Computed values

formula & space group & system & theory & remark & result & measured \\
\hline
AlBN$_2$ & - & (11-20)-oriented film, about 7 Å thick, with P for the outermost N & PBE+D3(BJ) & - & calculated lowest direct band-gap energy E$_{dir}$ 1.867 eV & - \\
TaNbS$_2$Te$_2$ & No. 187 & - & PBE+D3(BJ) & doubtful & electronic DOS in a window of about ±0.4 eV centered on the Fermi energy 0.802 states/eV per atom & - \\
ThCr2Si2-type LaPd$_2$As$_2$ & - & - & MACE-MPA-0 (machine-learned potential) & - & enthalpy of formation -0.92 eV per atom & - \\
α-SnO & No. 129 & 2D form, 1 layer & DFT-LDA & - & E$_{vac}$ − E$_{CBM}$ 2.48 eV & SnO (P4/nmm): electron affinity 3.8 eV (printed film about 4 nm thick, UPS) \\
MgCu2-type ScNi$_2$ & - & Sc-site Ta (Ta$_\text{Sc}$), 1 in 8 & optB88-vdW & doubtful: it includes the strain energy of another functional's geometry & ΔE$_{sub}$ 1.22 eV & - \\
Sn$_2$GeSi$_5$ & No. 160 & - & DFT (PBE) & - & a 4.095 Å; cell length c 40.33 Å & - \\
β-Si$_3$N$_4$ & - & neutral Si monovacancy (V$_\text{Si}$), 42-atom cell, Si-rich & SCAN & doubtful: it includes the strain energy of another functional's geometry & ΔE$_f$ 11.98 eV & - \\
GaAl3O6 & R3 & neutral Al vacancy (site 3 of 3), 40-atom cell, from the pure elements & MACE-MPA-0 (machine-learned potential) & - & ΔE$_f$ 11.81 eV & - \\
Sc3InAlN5 & Cm & - & PET-MAD-S 1.6+D3(BJ) (machine-learned potential) & without LO-TO splitting & highest-frequency Γ mode without LO–TO splitting 627 cm^-1 & - \\
Sc$_2$SeTe$_2$ & No. 187 & - & PET-OMat-S (machine-learned potential) & - & bulk modulus B$_0$ 50 GPa & - \\
InGaPAs & No. 156 & neutral In monovacancy (V$_\text{In}$), 36-atom cell, from the pure elements & DFT-LDA & doubtful: it includes the strain energy of another functional's geometry & ΔE$_f$ 4.20 eV & - \\
GaAl5Sb6 & P3m1 & Zn substituting for Al (site 1 of 5), 1 in 15 & PET-OMAD-S+D3(BJ) (machine-learned potential) & - & ΔE$_{sub}$ 0.55 eV & - \\